Compound & System & Method & Remark & Result \\
\hline
methylated amorphous SiO2 as a model for SiOCH, with 2.8 Si–CH3 nm⁻² and 1.4 OH nm⁻² & reaction O-[C3H9Si]* + Ta(NtBu)(NMe2)3 → O-Ta(NtBu)(NMe2)2* + [C3H9Si]NMe2 (Ta(NtBu)(NMe2)3 = (tert-butylimido)tris(dimethylamido)tantalum) at a full inhibitor layer of (dimethylamino)trimethylsilane (bound by SiMe3(NMe2) + H* → SiC3H9* + C2H7N; 0.7 per nm²), 1.45 nm² cell & optB88-vdW//r2SCAN+rVV10 & not checked against measurements; one patch of a glass that a learned potential made; the slab may have a lower form & reaction energy (from the separated reactants to the adsorbed products) -0.69 eV; reaction energy (from the separated reactants to the separated products) -0.43 eV \\
HCOOH(ads) → HCOO(ads) + H(ads) on Mo(110) at a F precoverage of 10.7 nm⁻² & 1.12 nm² cell & rev-vdW-DF2 & not checked against measurements; the layer rearranges into a higher form than its reference, and a lower one may exist; the layer has a lower arrangement that the search missed & reaction energy (each species adsorbed separately) -1.03 eV \\
the reaction Ru(C2H5)(CO)2* → Ru(CO)2* + C2H5* on Ru(10-11) & - & r2SCAN+rVV10//rev-vdW-DF2 & this method puts whole depositions too far uphill & reaction energy (each species adsorbed separately) -0.28 eV \\
clean tungsten (110) surface & reaction AlMe2(OiPr) → AlC4H10O* + CH3* (AlMe2(OiPr) = isopropoxodimethylaluminium) at a full inhibitor layer of acetylacetone (enol) (bound by Hacac → C5H7O2* + ½ H2; 2.7 per nm²), 1.48 nm² cell & rev-vdW-DF2//r2SCAN+rVV10 & not checked against measurements & reaction energy (from the separated reactants to the adsorbed products) 0.05 eV \\
the reaction NH3* → NH2* + H* on Rh(111) precovered with 1.3 acac per nm² & 1.57 nm² cell, acac: acetylacetonate & r2SCAN+rVV10//rev-vdW-DF2 & not checked against measurements; the slab's lower magnetic state isn't used & reaction energy (each species adsorbed separately) 0.20 eV \\
amorphous Si3N4 with surface densities of 4.3 NH2 and 4.3 NH per nm² & reaction [C5H7O2]* + HfCp(OMe)3 → OMe* + [C5H7O2]Hf(C5H5)(OMe)2 (HfCp(OMe)3 = (cyclopentadienyl)trimethoxohafnium) at a full inhibitor layer of acetylacetone (enol) (bound by Hacac + NH2* → C5H7O2* + NH3; 3.4 per nm²), less one molecule per cell,, 1.16 nm² cell & rev-vdW-DF2//r2SCAN+rVV10 & not checked against measurements; its edge-sharing tetrahedra may be unusually reactive; one patch of a glass that a learned potential made; the slab has a lower form & reaction energy (from the separated reactants to the adsorbed products) -1.60 eV; reaction energy (from the separated reactants to the separated products) -0.56 eV \\
the reaction Mo((CH3)3CNH)(NH)* → Mo(NH)* + (CH3)3CNH* on Mo/N-terminated β-Mo2N(001) & - & rev-vdW-DF2 & this method puts whole depositions too far uphill; the program warned about an electronic state & reaction energy (each species adsorbed separately) 1.02 eV \\
the reaction N(CH3)2* → CH3NCH2* + H* on Si-terminated tetragonal MoSi2(112) & - & rev-vdW-DF2 & not checked against measurements & reaction energy (each species adsorbed separately) 0.32 eV \\
the reaction SiFI3* → SiFI2* + I* on Si-terminated MnP-type RhSi(011) (axes b < a < c) & - & r2SCAN+rVV10//rev-vdW-DF2 & not checked against measurements & reaction energy (each species adsorbed separately) -1.67 eV \\
H-covered Si(110) & reaction SiH3(g) + H* → SiH4(g) (abstraction by a radical) at a surface Si atom, 1.25 nm² cell & HSE06-D3(BJ)//r2SCAN+rVV10 with a ωB97M-V cluster correction & not checked against measurements & reaction energy (from the separated reactants to the separated products) -0.56 eV; reaction energy (from the separated reactants to the adsorbed products, before desorption) -0.76 eV; desorption energy of the gaseous product 0.20 eV \\
decomposition of surface-bound CH3C(CH3)OH to surface-bound CH3C(CH2)OH and hydrogen adatom on Ir(111) & - & RPBE//rev-vdW-DF2 & not checked against measurements & reaction energy (each species adsorbed separately) -0.21 eV \\
Si32P4O74 model of phosphosilicate glass with one phosphorus atom per eight silicon atoms & reaction P-O + HCl → P-Cl + H-O of one molecule with one P-O bond, lowest found in a search over such bonds & r2SCAN+rVV10 & this method missed its lab check on reaction energies; the glass is a bond-switching model & reaction energy (from the free gas and the empty glass, negative if favourable) -0.23 eV \\
Si0.5Ge0.5(100)-(2×1), with one Cl on each dimer atom & etch step (*Ge)2SiCl2 + HCl(g) → (*Ge)SiCl3 + *GeH (HCl breaking the Si-Ge back bond; once the site has reacted with 1 Cl2), at the Si that starts bonded to Cl at 2.03, Cl at 2.09, Ge at 2.37 and Ge at 2.43 Å, whose 2.37 Å bond breaks, 1.22 nm² cell & HSE06-D3(BJ)//r2SCAN+rVV10 & not checked against measurements; includes the strain of a crowded layer; one random arrangement of the alloy; other bonds change too & reaction energy (from the separated reactants to the product) 0.13 eV \\
a-SiCN:H with 39 at.% H (modeled as Si36N22C28H54) & reaction Si-CH3 + HBr → Si-Br + CH4 of one molecule with one Si-CH3 bond, lowest found in a search over such bonds & PBE0-D3(BJ) on r2SCAN+rVV10 geometries & the same calculation in r2SCAN+rVV10 missed its lab check on reaction energies; the glass is a bond-switching model & reaction energy (from the free gas and the empty glass, with the by-product removed to the gas, negative if favourable) -1.39 eV \\
clean (110) surface of copper & etch step CCl4(g) → CCl2 (on 2 Cu) + 2 Cl (each on 2 Cu), where the CCl2 is held only through its Cl, with no bond from its C to the surface (CCl4 breaking its C-Cl bond), 1.08 nm² cell & RPBE//r2SCAN+rVV10 & not checked against measurements; a far lower form of the product probably exists; a structure isn't fully relaxed & reaction energy (from the separated reactants to the product) -0.83 eV \\